{"compound": "Ru(0001) (clean surface)", "system": "surface Ru atom (bonded to 9 Ru, and to S of the adsorbate; level with the adsorbate-free surface's top heavy atom) beside reacted thiophene (rearranged), adsorption density 0.99 nm⁻²", "method": "RPBE ΔSCF on r2SCAN+rVV10 geometries", "remark": "its lab check passed, but had no case like this; other products may be lower", "Ru 3d5/2 binding energy (referenced to the Fermi level, calibrated to one measured line) [eV]": 279.77, "ΔE_B(Ru 3d5/2) relative to the substrate line [eV]": -0.22}